α-aluminium oxide, Bi at the Al position, net spin 1 μB at charge -1 and 0 μB at charge -2 | HSE06 | transition level above valence band (-1/-2): 7.23 eV | transition level below conduction band (-1/-2): 0.89 eV
(110) facet of α-PdCl₂, ligand transfer Cl* + Hacac → acac* + HCl, which hands acac to a top Pd atom (originally bonded to 4 Cl), 1.55 nm² cell | HSE06-D3(BJ)//r2SCAN+rVV10 (remark: r2SCAN+rVV10 missed its lab check on barriers; a lower path may exist; the product has a lower form; the saddle may be that of another motion) | overall barrier (largest rise from any state to a later one, desorption included): 2.89 eV
CdTe (cadmium(II) telluride), complex formed by Cl at the Te position and In at the Cd position, charge 0, C3v symmetry | PBEsol at r2SCAN's lattice | mean distance from Cl to 3 Cd neighbours (for the defect's Cl, 64-site cell, one k-point): 2.769 Å
beta-trisilicon tetranitride, P at the Si position, charge -3, P relaxed off the site, like an interstitial beside a vacancy, no free-carrier scattering, 1e20 defects/cm³ | HSE06 (partly with r2SCAN force constants) + T-matrix and Boltzmann transport (remark: the same calculation in r2SCAN missed its lab check on dopants that give free carriers; this method makes the pure crystal's conductivity far too high) | mean phonon-defect scattering rate from the mass change alone (2 THz): 0.0014 ns⁻¹ | mean phonon-defect scattering rate from the mass change alone (3 THz): 0.0095 ns⁻¹ | mean phonon-defect scattering rate from the mass change alone (4 THz): 0.024 ns⁻¹ | mean phonon-defect scattering rate from the mass change alone (6 THz): 0.18 ns⁻¹ | mean phonon-defect scattering rate from the mass change alone (8 THz): 0.63 ns⁻¹ | mean phonon-defect scattering rate from the mass change alone (12 THz): 0.77 ns⁻¹
Ru(acac) adsorbed on Al-terminated RuAl(100) precovered with 13.6 O per nm², 1.61 nm² cell, acac: acetylacetonate | r2SCAN+rVV10//rev-vdW-DF2 (remark: the same calculation in rev-vdW-DF2 missed its lab check on clean surfaces; the surface itself rearranges; the layer rearranges into a lower form than its reference; an adsorbed atom has sunk below the surface; the layer has a lower arrangement that the search missed; the search may have missed a lower arrangement of the layer; may include a further rebuilding of the surface) | formation energy (against Ru(s), CH4(g), H2O(g) and H2(g)): 4.16 eV
O-adsorbed Ir(111) (θ = 15.7 O/nm², initially adsorbate-free surface), removal of one surface atom as IrO2(g), 0.76 nm² cell | RPBE//r2SCAN+rVV10 (remark: not checked against measurements; a rebuilt layer, which a real surface needn't reach; an upper bound) | removal energy (at the easiest site found, with any ligands taken from the surface): 2.06 eV
α-cristobalite SiO2(101) with 4.9 single silanols per nm², band of the torsion of OH bonded to Si (mixed with the antisymmetric Ru-C stretch of C bonded to O and Ru; one mode per cell) at the reacting site after the step Ru(chd)(CO)3 → Ru(chd)(CO)2* + CO (chd = 1,3-cyclohexadiene), 1.6 nm² cell | PBEsol (remark: such values missed their lab check in r2SCAN+rVV10; the product may have lower forms) | harmonic wavenumber: 545 cm-1
•Si≡(Ge,O,Si) dangling bond near the interface of the HfO₂/SiO₂/Si₀.₇₅Ge₀.₂₅(001) stack with the Si₀.₇₅Ge₀.₂₅ strained to Si, 0.6 Å into the Si0.75Ge0.25 from interface 1, the upper (001) face of Si0.75Ge0.25 against SiO2, total charge 0, reaction: Si• + H2O → Si-OH + H | r2SCAN+rVV10 (remark: one path at one site in one model; the released atom ends up bonded, not free; an end point may not be fully relaxed; the products have a lower arrangement; not checked against measurements) | energy of the final state relative to the neutral dangling bond alone and H2O in the gas: -0.58 eV
germanium vacancy close to the interface between SiO₂ and Si₀.₇₅Ge₀.₂₅(001) strained to the Si lattice constant, 4.7 Å into the Si0.75Ge0.25 from interface 2, at a site bonded to 1 Ge + 3 Si | r2SCAN (remark: one site in one model; one charge is only metastable; the defect moves or rebonds away from this site; not converged with the cell's size; the same calculation in HSE06 missed its lab check) | transition level above valence band of Si0.75Ge0.25 (-1/-2): 0.60 eV
a-InZnO (In:Zn = 1:5), O atom (neighbours Zn at 1.84 Å (which has 3 O), Zn at 1.96 Å (4 O), Zn at 1.99 Å (3 O), Zn at 2.03 Å (4 O); 1.88 Å from the defect) at an O vacancy (charge 0; the missing O was bonded to 1 In and 4 Zn; nearest metals Zn at 1.7 Å, Zn at 1.7 Å, In at 2.3 Å, Zn at 2.3 Å and Zn at 2.4 Å), 1 eV broadening, energy scale calibrated to ZnO's measured peak | r2SCAN with half a core hole (remark: such values missed their lab check; a learned potential made the glass; it may ionize in a larger cell) | onset of the O K-edge absorption (where the cross-section reaches 0.25 Mb): 531.12 eV | centroid of the O K-edge absorption (over 528 to 548 eV): 539.04 eV | peak energy of the O K-edge absorption (1st of 4 peaks): 532.3 eV | peak energy of the O K-edge absorption (2nd of 4 peaks): 535.5 eV | peak energy of the O K-edge absorption (3rd of 4 peaks): 537.5 eV | peak energy of the O K-edge absorption (4th of 4 peaks): 544.0 eV
amorphous In-Ga-Zn-O (In:Ga:Zn = 2:1:2), O atom (bonded to 1 In, 1 Ga and 1 Zn; 3.24 Å from the defect) at interstitial H (charge -1; as H on metal; nearest metals Zn at 1.7 Å, Ga at 2.0 Å, Zn at 2.0 Å, Ga at 3.1 Å and Zn at 3.2 Å) | r2SCAN (remark: such values missed their lab check; a learned potential made the glass; usually not the lowest form at this charge) | quadrupole coupling C_Q of ¹⁷O: 5.15 MHz | field-gradient asymmetry η: 0.66
gaseous TiH(iPr)3, name: hydridotriisopropyltitanium | ωB97M-V without VV10//ωB97X-D3(BJ) (remark: not checked against measurements) | mean static electronic polarizability: 23.9 Å³
clean Ti(0001) surface, Si atom (in C4H10NSi; bonded to N and 2 C, and to 2 Ti of the surface) of reacted SiMe2(NMe2)2 (split into C4H10NSi (on Ti), 2 × H (on Ti) and C2H6N (on Ti)), coverage 0.84 per nm² | r2SCAN ΔSCF on r2SCAN+rVV10 geometries (remark: its lab check passed, but had no case like this; other products may be lower) | core-level Si 2p3/2 binding energy (from the Fermi level, calibrated to one measured line): 100.15 eV
AlN (aluminium nitride), Au at the Al position, charge +2, spin 1, about C3v symmetry, nucleus: Al with 4 N at 1.86 to 1.92 Å, 1.92 Å from the atom with the most spin, mean of 3 alike | DD-PBE0 on HSE06 geometries (remark: the isotropic part lacks core polarization) | isotropic ²⁷Al hyperfine coupling a: -6.47 MHz | axial ²⁷Al hyperfine coupling b (A∥ = a + 2b): 0.23 MHz
Si2N2O [Cmc21], Bi on Si's site, in its lowest form at each charge | DD-r2SCAN (remark: a doubtful state; not checked against measurements) | lowest principal value of the elastic dipole (positive if it expands the crystal) (charge -1, Fermi level at the valence band top): 4.3 eV | middle principal value of the elastic dipole (positive if it expands the crystal) (charge -1, Fermi level at the valence band top): 17.3 eV | highest principal value of the elastic dipole (positive if it expands the crystal) (charge -1, Fermi level at the valence band top): 32.2 eV
Ni at the Σ5 (210)[001] symmetric tilt grain boundary in bcc Mo, one solute atom per 0.89 nm² | r2SCAN (remark: only its sign was checked against measurements) | Rice-Wang change in the work of separation per solute atom (negative if embrittling) (solute at its most stable site on either fracture surface): -0.10 eV | change in the work of separation per area (solute at its most stable site on either fracture surface): -0.02 J/m²
a free-standing (101) film of 8 cation layers cut from monoclinic (P21/c) HfO2, with 3 H2O taken up on each face per 41 Å² cell | r2SCAN+rVV10 (remark: the same calculation in HSE06 missed its lab check; sensitive to the arrangement of H; the k-mesh can miss a band edge) | ionisation energy (from the bulk band edge, mean of both faces): 6.08 eV
Rh(100) surface with adsorbed Rh(acac)(CO)₂, acac: acetylacetonate | rev-vdW-DF2 | Rh-C bond length within the adsorbate: 2.03 Å
an intermediate of the gas-phase reaction Mo(N(CH3)2)4 + cyclo[NHSiH2NHSiH2] → Mo(NHSiH2NHSiH2N(CH3)2)(N(CH3)2)3, singlet, whose only reacting bonds are the old Mo-N and the old Si-N and the new Si-N, off the path; second reactant: a molecular model of a silazane ring of two Si; surface modeled: silicon nitride | ωB97X-D3(BJ) | Si-N distance (bond that the reaction forms): 1.80 Å | Si-N Mayer bond order (bond that the reaction forms): 0.88
distorted form of the adsorbate-free c-TaN(100) surface, C atom (bonded to 3 H and C; one of 3 alike) of intact adsorbed dicobalt hexacarbonyl tert-butylacetylene, coverage 0.65 per nm² | RPBE ΔSCF on r2SCAN+rVV10 geometries (remark: its lab check passed, but had no case like this; the thin slab distorts; the surface is metastable, as it has a lower form; a lower magnetic state wasn't used; partly dissociated, with a bond stretched by over 18%; the slab is probably too thin, so it may be 0.4 eV off; the hole is probably overscreened in this small cell; a charge-transfer final state, so the main line may lie higher) | core-level C 1s binding energy (from the Fermi level, calibrated to one measured line): 284.70 eV
perovskite phase of NaTaO₃, (111) film at +2% biaxial strain, space group P21/c | r2SCAN+rVV10 (remark: not checked against measurements) | share of O in the valence band edge: 0.99 | share of Ta in the conduction band edge: 0.96
Si0.5Ge0.5(100)-(2×1), with one H on each dimer atom, etch step (*Si)Ge(OH)3 + H2O(g) → *SiH + Ge(OH)4(g) (H2O breaking the last Ge-Si back bond; once the site has reacted with 2 H2O), at the Ge that starts bonded to O at 1.78, O at 1.79, O at 1.80 and Si at 2.39 Å, whose 2.39 Å bond breaks, 1.22 nm² cell | HSE06-D3(BJ)//r2SCAN+rVV10 with a ωB97M-V cluster correction (remark: r2SCAN+rVV10 missed its lab check on barriers; a lower path may exist; may include the relief of strain in an etched pit; one random arrangement of the alloy) | reverse barrier (from the adsorbed products): 2.17 eV
the reactant complex of the gas-phase abstraction Ni(dmap)2 + CH3 → Ni(CH3N(CH3)CH2C(CH3)O)(dmap) + CH4, doublet; dmap: 1-dimethylamino-2-propoxide | r2SCAN-D4//ωB97X-D3(BJ) (remark: not checked against measurements) | enthalpy at 298 K relative to the separated reactants: -69.2 kJ/mol
amorphous Ru₇₂Ta₁₈C₁₀ (a-Ru₇₂Ta₁₈C₁₀), melt-quenched | PBEsol (remark: a learned potential made the glass) | typical distance from C to the nearest C: 3.47 Å | typical distance from C to the nearest Ta: 2.31 Å | typical distance from C to the nearest Ru: 2.00 Å | typical distance from Ta to the nearest Ta: 3.10 Å | typical distance from Ta to the nearest Ru: 2.55 Å | typical distance from Ru to the nearest Ru: 2.54 Å